formula; space group; experiment; method; remark; formation energy [eV per atom]
Hg3SI; Pm-3m; -; PET-OMAD-S (machine-learned potential); -; 0.03
Li4S3O; P3m1; -; MACE-MPA-0 (machine-learned potential); -; -1.06
BiSbP2O10; P-1; -; BLYP; doubtful: it includes the strain energy of another functional's geometry; -1.58
BN; P-6m2; BN (hexagonal, P63/mmc): formation enthalpy = -253.9 kJ/mol, or -1.316 eV/atom (298 K); rev-vdW-DF2; -; -1.37